DFT results

crystal, system, functional, remark, result
surface dissociation step CH3CCHCCH2* + * → CH3CCHCCH* + H* on Al/Ir-terminated IrAl(110), -, optB88-vdW//rev-vdW-DF2, not checked against measurements, "energy change of the surface reaction, each species adsorbed on its own -0.25 eV"
H-covered AlN(0001)-(2×2) surface with N adatoms, "reaction NH2(g) + H* → NH3(g) (abstraction by a radical) at a surface N adatom, 1.00 nm² simulation cell", rev-vdW-DF2//r2SCAN+rVV10, not checked against measurements; the surface has already gained unpaired spins, precursor-state adsorption energy before reaction (negative = bound) -2.02 eV
isolated Rh adatom on Rh(111) with in-surface Si at a concentration of 1/4 ML, -, RPBE, not checked against measurements; the added element's arrangement is assumed, "lowest hopping diffusion barrier 1.025 eV; E_a (exchange mechanism, adatom with surface atom) 0.741 eV"
clean (110) surface of molybdenum, "reaction SiMe3Cl → SiMe3* + Cl* (SiMe3Cl = chlorotrimethylsilane), 1.12 nm² slab cell, gas phase at 10 Pa", transition-state theory on rev-vdW-DF2//r2SCAN+rVV10, this method missed its lab check on sticking probabilities, "log10 of the net turnover frequency in s⁻¹ at 150 °C, neglecting competing reactions 3.7; log10 of the net turnover frequency in s⁻¹ at 250 °C, neglecting competing reactions 3.1; log10 of the net turnover frequency in s⁻¹ at 350 °C, neglecting competing reactions 2.7; log10 of the net turnover frequency in s⁻¹ at 450 °C, neglecting competing reactions 2.2"
bare monoclinic HfO2(001) substrate, "ordered monolayer of the phosphonic acid C6H7O3P (R-PO(OH)2 → RPO3H* + H*, R = phenyl, H* on a surface anion), 3.79 × 10¹⁴ molecules/cm², 2 per cell", rev-vdW-DF2, this kind of calculation missed its lab check; includes a rearrangement of the surface, "film thickness from the topmost atom of the uncoated substrate to the topmost atom of the monolayer, ignoring hydrogen 5.2 Å"
Sn at the coincidence interface of Al(111) with Al2-terminated α-Al2O3(0001), "solute coverage 1 atom per 0.83 nm², 3:1 coincidence cell, 30° rotation, Al2O3 strained 2.8% and 2.8%", r2SCAN, "this method missed its lab check; an idealized interface, with no sites tried inside the Al2O3; the interface's composition is only metastable; the fracture surfaces are metastable; the host has moments that may be an artifact; the conductor would break within itself first", "free-surface minus interface segregation energy per solute atom (Rice-Wang, negative = embrittling), with the solute on the Al2O3 fracture surface -1.26 eV; solute-induced change in the work of separation per unit area, with the solute left on the Al2O3 fracture surface -0.24 J/m²"
monolayer GeS in the SnS structure, "ε_armchair = -2%, zigzag axis fixed, relaxed from a polar configuration", r2SCAN, not checked against measurements, 2D stress in the armchair direction (tensile positive) -0.38 N/m; σ_2D along the zigzag direction (tensile > 0) -0.35 N/m
hcp Ru (11-23)[1-100] symmetrical tilt grain boundary containing P, "substitutional solute on the Ru site, 3.63 atoms nm⁻²", PBEsol + Landauer transport, the same calculation in r2SCAN missed its lab check on pure metals' clean boundaries; the solute changed the boundary's structure; may not be converged, ΔRA relative to the clean boundary 0.214 fΩ m²; specific resistance (resistance × area) 0.862 fΩ m²; average electron reflection coefficient 59.9 %; Landauer conductance per unit area 0.6947 ×10¹⁵ S/m²
electron-impact cracking of GeF2(NH2) gas to GeF2⁺ + NH2 + 2e⁻, -, B2GP-PLYP-D3(BJ)//ωB97X-D3(BJ), not checked against measurements, thermochemical threshold E_th(0 K) 12.86 eV
the reaction SiH2Cl2* → SiH2Cl* + Cl* on W(110), -, optB88-vdW//rev-vdW-DF2, the same calculation in rev-vdW-DF2 missed its lab check; it probably has a faster way to split, activation barrier relative to the adsorbed reactant 0.04 eV; saddle-point energy with respect to the gaseous reactant -2.53 eV
"hydroxylated (101) surface of α-cristobalite SiO2, 4.9 OH nm⁻², all single silanols", "reaction O-Ru(EtCp)* + H2O + H2O → O-Ru(OH)* + EtCpH + H2O (co-reactant's ligand exchange; following O-H* + Ru(EtCp)(dmpd) → O-Ru(EtCp)* + Hdmpd; the grafted Ru is bonded to one O and one OH of the surface; dmpd = 2,4-dimethylpentadienyl), 1.63 nm² simulation cell", r2SCAN+rVV10, not checked against measurements, "joint adsorption energy of the two molecules in the pre-reaction state, bound if negative -1.70 eV"
Li + Ni system (two neutral atoms in free space), "lowest-energy state found, zero impact parameter, as a function of c.m. collision energy", scalar-relativistic PBE0, not checked against measurements, minimum internuclear distance at a collision energy of 1000 eV 0.2612 Å; minimum internuclear distance at a collision energy of 3000 eV 0.1532 Å
As + Te system (two neutral atoms in free space), "lowest electronic state found, classical scattering, repulsive part of the potential, vs. center-of-mass energy", scalar-relativistic r2SCAN, not checked against measurements, MTCS at 100 eV 4.88 Å²; MTCS at 300 eV 3.07 Å²; MTCS at 1000 eV 1.72 Å²; MTCS at 3000 eV 0.894 Å²
amorphous InGaZnO4 cooled from the melt at 3 K/ps, "Ga atom (with a share of the trapped electrons; neighbours O at 1.85, 1.89 and 1.91 Å; nearest metal Ga at 2.57 Å; 1.72 Å from the defect) at an O vacancy (charge 0; the missing O was bonded to 1 In and 2 Ga; nearest metals Ga at 1.5 Å, Ga at 1.7 Å, In at 2.4 Å, In at 3.2 Å and Ga at 3.6 Å)", HSE06 ΔSCF on r2SCAN geometries, not checked against measurements; a learned potential made the glass, gallium 2p core-level binding energy minus its mean value in the film without defects -0.21 eV
an isolated pair of neutral Ar and Ga atoms, "lowest electronic state found, head-on collision, by centre-of-mass energy", scalar-relativistic LDA, not checked against measurements, minimum internuclear distance at a collision energy of 1000 eV 0.512 Å; minimum internuclear distance at a collision energy of 3000 eV 0.3403 Å
Ge-doped polar orthorhombic ZrO2 (Pca2₁) with Ge on 6.25% of cation sites, "(111) film, biaxial strain ε = -2%, one quasi-random cation arrangement in a Zr30Ge2O64 cell", LDA, not checked against measurements, "⟨ε^S⟩, static relative permittivity 26.0; clamped out-of-plane dielectric constant of the film (static) 28.6; average high-frequency dielectric constant ε_∞ 5.45; ε_11^S (static, a = long axis) 20.1; ε_22(0), electronic plus ionic, at fixed strain 26.3; static dielectric tensor component ε_33 at fixed strain, with 3 along the polar axis c 31.7"